revPBE gives Ga2Sn2S5 in Pna21 an E_form of -0.6 eV atom⁻¹.
r2SCAN+rVV10 predicts that rhombohedral GaF3 has an E_form of -2.9 eV atom⁻¹. Experiment gives it a formation enthalpy of -1175 kJ/mol.